DFT results

Formula, Space group, System, Theory, Result
CuS2Zn, P-4m2, "biaxial ε∥ = +2%, (110) plane", SevenNet-l3i5 (machine-learned potential), total energy per atom referenced to zero strain 2.364 meV per atom; ⟨σ∥⟩ (tension positive) 1.005 GPa
Ga2InO6Y, P-3m1, "biaxial ε∥ = -3%, (0001) plane", PET-OMAD-S (machine-learned potential), total energy per atom referenced to zero strain 18.24 meV per atom; ⟨σ∥⟩ (tension positive) -8.718 GPa
double perovskite Cs2F6InK, -, shear strain of +4.5% between the [110] and [001] directions, GGA-PBEsol, total energy per atom referenced to zero strain 1.473 meV per atom; shear stress τ 0.526 GPa
PdCrO2, C2/m, +1.5% uniaxial strain along [010], MACE-MPA-0 (machine-learned potential), total energy per atom referenced to zero strain 1.438 meV per atom; axial stress under uniaxial loading (tensile positive) 2.544 GPa
HfZrSe4, -, "sheet, +0.8% biaxial strain in its plane", GGA-PBEsol, total energy per atom referenced to zero strain 1.275 meV per atom; average in-plane stress (tensile positive) 0.649 N/m
Ag2AuIn, P3m1, "biaxially strained by +2.4% in the (11-20) plane, cell otherwise fixed", PET-OMat-S (machine-learned potential), total energy per atom referenced to zero strain 10.90 meV per atom; ⟨σ∥⟩ (tension positive) 3.476 GPa
Co3NiSi8, C2/m, "+2.4% biaxial strain in the (100) plane, other dimensions held", GFN1-xTB (tight binding), total energy per atom referenced to zero strain 15.54 meV per atom; ⟨σ∥⟩ (tension positive) 6.739 GPa
MnTe, P6_3/mmc, "biaxial ε∥ = +3%, (11-20) plane", MACE-MPA-0 (machine-learned potential), total energy per atom referenced to zero strain 6.765 meV per atom; ⟨σ∥⟩ (tension positive) 1.528 GPa